The Lu-vacancy pair (Lu_Hf–V_O) in monoclinic HfO2 (charge 0, spin 1/2, on the O site with 3 Hf at a mean 2.08 Å, about C1 symmetry, nucleus: O with 3 Hf at 2.05 to 2.11 Å, 2.11 Å from the atom with the most spin) was studied in PBEsol on HSE06 geometries (remark: the sign means little, as η is near 1), where its CQ(¹⁷O) equals 1.08 MHz.

The Cl-Ga pair (Cl_O–Ga_Al) in α-Al2O3 (charge 0, spin 1/2, about C1 symmetry, nucleus: O with 3 Al at 1.81 to 1.91 Å, 2.47 Å from the atom with the most spin) was studied in HSE06 (remark: this charge is never the stable one; the sign means little, as η is near 1), where its CQ(¹⁷O) equals 2.74 MHz and its asymmetry parameter of the electric-field-gradient (EFG) tensor equals 0.93.

Within r2SCAN on HSE06 geometries, the Mg-N pair (Mg_Zr–N_O) in monoclinic ZrO2 (charge 0, spin 1/2, on the O site with 3 Zr at a mean 2.09 Å, about C1 symmetry, nucleus: O with 3 Zr at 2.03 to 2.14 Å, 2.67 Å from the atom with the most spin) is found to have a CQ(¹⁷O) of -0.46 MHz and a site spin magnetisation (Voronoi-cell integration) of 0.037 electrons.

The O-O pair (O_i–O_i) in cubic Y2O3 (charge -1, spin 1/2, about C1 symmetry, nucleus: O with 1 O at 2.22 Å and 4 Y at 2.26 to 2.39 Å, part of the defect and with the most spin) was studied in r2SCAN on HSE06 geometries (remark: this charge is never the stable one), where its CQ(¹⁷O) equals -9.98 MHz and its site spin magnetisation (Voronoi-cell integration) equals 0.534 electrons.

Within r2SCAN on HSE06 geometries, La on Zr's site next to a vacancy of O in ZrSiO4 in I41/amd (charge 0, spin 1/2, about Cs symmetry, nucleus: O with 1 Si at 1.61 Å, 1 Zr at 2.18 Å and 1 La at 2.31 Å, 5.7 Å from the atom with the most spin) (remark: this charge is never the stable one) is found to have a CQ(¹⁷O) of -2.66 MHz and a site spin magnetisation (Voronoi-cell integration) of 0.005 electrons.

Within r2SCAN on HSE06 geometries, the N-Ta pair (N_O–Ta_Hf) in ordered Hf0.5Zr0.5O2 in No. 7 (polar orthorhombic phase, Hf and Zr in alternate (001) planes, charge +1, spin 1/2, on the O site with 2 Hf and 1 Zr at a mean 2.11 Å, about C1 symmetry, nucleus: O with 2 Zr at 2.03 to 2.15 Å and 1 Hf at 2.14 Å, 2.86 Å from the atom with the most spin) (remark: this charge is never the stable one) is found to have a CQ(¹⁷O) of 1.71 MHz and a site spin magnetisation (Voronoi-cell integration) of 0.019 electrons.

Within r2SCAN on HSE06 geometries, the N-vacancy pair (N_O–V_Mg) in MgO (charge 0, spin 1/2, about Cs symmetry, nucleus: O with 6 Mg at 1.96 to 2.16 Å, 3.24 Å from the atom with the most spin) (remark: this charge is never the stable one) is found to have a CQ(¹⁷O) of -0.53 MHz and a site spin magnetisation (Voronoi-cell integration) of 0.013 electrons.

Within DD-PBE0 on HSE06 geometries, Ti-site vanadium in anatase TiO2 (charge +2, spin 1/2, about C1 symmetry, nucleus: O with 3 Ti at 1.91 to 2.00 Å, 2.72 Å from the atom with the most spin, mean of 2 alike) (remark: a lower, rearranged state exists; the sign means little, as η is near 1) is found to have a CQ(¹⁷O) of -1.06 MHz.

The Na-Na pair (Na_Sr–Na_Sr) in tetragonal SrTiO3 in No. 140 (charge -1, spin 1/2, about C1 symmetry, nucleus: O with 2 Ti at 1.90 to 1.98 Å and 2 Sr at 2.69 to 2.73 Å, 2.72 Å from the atom with the most spin, mean of 2 alike) was studied in HSE06 (remark: this charge is never the stable one; some of the distortion may be the host's own; the sign means little, as η is near 1), where its CQ(¹⁷O) equals -1.32 MHz and its asymmetry parameter of the electric-field-gradient (EFG) tensor equals 0.98.

The Ge-S pair (Ge_Si–S_O) in α-quartz SiO2 (charge +1, spin 1/2, about C1 symmetry, nucleus: O with 2 Si at 1.62 to 1.63 Å, 3.04 Å from the atom with the most spin) was studied in r2SCAN on HSE06 geometries, where its CQ(¹⁷O) equals -4.97 MHz and its site spin magnetisation (Voronoi-cell integration) equals 0.037 electrons.

Zn-site Re (Re_Zn) in ZnO (charge +3, spin 1, about C3v symmetry, nucleus: O with 1 Re at 2.00 Å and 3 Zn at 2.09 Å, 2.0 Å from the atom with the most spin) was studied in r2SCAN on HSE06 geometries, where its CQ(¹⁷O) equals -2.44 MHz and its site spin magnetisation (Voronoi-cell integration) equals 0.127 electrons.

Ge-site Mo (Mo_Ge) in rutile GeO2 (charge +1, spin 1/2, about D2h symmetry, nucleus: O with 3 Ge at 1.87 to 1.91 Å, 4.42 Å from the atom with the most spin, mean of 8 alike) was studied in r2SCAN on HSE06 geometries, where its CQ(¹⁷O) equals 7.83 MHz and its site spin magnetisation (Voronoi-cell integration) equals 0.002 electrons.